Calculated properties

non-crystalline HfO2 with 6.7 surface OH groups per square nanometer, HfCl4 adsorbed on a full inhibitor layer of butyl(dimethylamino)dimethylsilane (bound by SiMe2(nBu)(NMe2) + H* → SiC6H15* + C2H7N; 2.5 per nm²), supercell area of 1.19 nm² by optB88-vdW//r2SCAN+rVV10 (remark: not checked against measurements; one patch of a glass that a learned potential made) → adsorption energy of the intact molecule, negative when bound -0.70 eV
bare Ru(0001) slab, bis(N,N'-diisopropylacetamidinato)cobalt adsorbed, 10 Pa gas pressure, 1.57 nm² cell by transition-state theory on optB88-vdW//r2SCAN+rVV10 (remark: not checked against measurements; the adsorbed molecule has a nearly broken bond) → log10 of the equilibrium fractional coverage by the intact molecule at 250 °C, ignoring reactions 0.0
amorphous SiO2 with 4.1 OH per nm², HfCl4 adsorbed on a full inhibitor layer of phenylphosphonic acid (bound by PhPO3H2 + OH* → PC6H6O3* + H2O; 3.4 per nm²), less one molecule per cell,, 1.45 nm² cell by rev-vdW-DF2//r2SCAN+rVV10 (remark: not checked against measurements; one patch of a glass that a learned potential made; the slab has a lower form) → adsorption energy of the intact molecule, negative when bound -1.65 eV
bare TiN(100), reaction SiMe2(nOct)(NMe2) → SiMe2(nOct)* + NMe2* (SiMe2(nOct)(NMe2) = (dimethylamino)dimethyl(octyl)silane), 1.78 nm² cell by r2SCAN+rVV10 → Si–N separation at the saddle point for the bond that breaks 1.96 Å, lower bound for the imaginary normal-mode frequency of the first-order saddle point 176 cm⁻¹